First-principles data

We ran optB88-vdW//r²SCAN+rVV10 on the reaction [C2H3O2]* + MoF6 → F* + [C2H3O2]MoF5 at a full inhibitor layer of acetic acid (bound by AcOH + OH* → C2H3O2* + H2O; 3.4 per nm²) on amorphous SiO2 with 4.1 OH per nm² (1.45 nm² cell) (remark: not checked against measurements; an unconfirmed saddle; one patch of a glass that a learned potential made; the slab has a lower form) and found that its apparent activation energy relative to the separated reactants is 0.82 eV and its activation barrier from the adsorbed state is 1.26 eV.